- WMoRuPt [Pmmm]: PBEsol average volume per atom 15 Å³/atom
- ordered AlAs0.8Sb0.2 [Imm2]: GFN1-xTB (tight binding) average volume per atom 22 Å³/atom